Formula; Space group; Case; Method; Energy of formation [eV/atom]
MgCd2Hg3S6; No. 156; -; SevenNet-l3i5 (machine-learned potential); -0.51
MgSc6HfO12; No. 5; -; PBE; -3.30
CdHgZnS3; No. 156; -; PBEsol; -0.50
HgMgSe2; No. 156; ordered, space group P3m1, 25% unlike pairs; PBEsol; -0.70